DFT results

Within ωB97M-V//ωB97X-D3(BJ), the entrance-channel complex of the gas-phase abstraction Hf(N(CH3)2)4 + CH3 ⟶ Hf(CH3NCH2)(N(CH3)2)3 + CH4 (doublet spin state) (remark: not checked against measurements) is found to have a ΔH(298 K) relative to separated reactants of -9.4 kJ/mol.
the reactant complex of the gas-phase protolysis Mo((CH3)3CN)2(N(CH3)2)2 + CH3OH → Mo((CH3)3CN)2(N(CH3)2)(CH3O) + HN(CH3)2 (singlet spin state) was studied in ωB97M-V//ωB97X-D3(BJ) (remark: not checked against measurements), where its ΔH(298 K) relative to separated reactants equals -28.9 kJ/mol.
the product complex (PC) for TiH2Br2 + H2 → TiH3Br + HBr (protolysis, gas phase) (singlet spin state) was studied in r²SCAN-D4//ωB97X-D3(BJ) (remark: not checked against measurements), where its ΔH(298 K) relative to separated reactants equals 174.7 kJ/mol.
the pre-reactive complex for the protonolysis reaction Ta(OH)3Cl2 + H2O → Ta(OH)4Cl + HCl in the gas phase (singlet spin state) was studied in r²SCAN-D4//ωB97X-D3(BJ) (remark: not checked against measurements), where its ΔH(298 K) relative to separated reactants equals -63.0 kJ/mol.